{"compound": "a-InGaZnO4 obtained at a quenching rate of 3 K ps⁻¹", "system": "Zn atom (neighbours O at 1.94, 1.96 and 2.07 Å; H at 1.62 Å; nearest metal Zn at 2.67 Å; 1.62 Å from the defect) at interstitial H (charge -1; as H on metal; nearest metals Zn at 1.6 Å, Zn at 1.7 Å, Ga at 2.7 Å, In at 2.9 Å and In at 3.3 Å)", "method": "LAK on r2SCAN geometries", "remark": "such values missed their lab check; a learned potential made the glass; usually not the lowest form at this charge", "quadrupole coupling C_Q of ⁶⁷Zn [MHz]": 27.3, "field-gradient asymmetry η": 0.81}